At the hybrid DFT (HSE06) level, Rh7In [#225] shows a calculated electronic band gap of 0.00 eV. At the hybrid DFT (HSE06) level, TiMnSe4 [#10] shows a calculated electronic band gap of 0.00 eV. At the hybrid DFT (HSE06) level, Co6NiTa2V2 [#156] (biaxially strained by -3% in the (0001) plane) shows a calculated electronic band gap of 0.00 eV. At the r2SCAN+D3(BJ) level, C14H10N4S4 [#2] (1 GPa) shows a calculated electronic band gap of 0.00 eV. According to DFT (r2SCAN), GeSnSTe [#160] (+1.8% [11-20]/[0001] shear strain) has a calculated electronic band gap of 0.52 eV. According to r2SCAN+rVV10, CaLaZn [#107] has a calculated electronic band gap of 0.00 eV. According to DFT (LDA), Ga2AlAs3 [#8] has a calculated electronic band gap of 0.63 eV. According to rMS-RPBEl, LaTa2Ge2 [#139] has a calculated electronic band gap of 0.00 eV.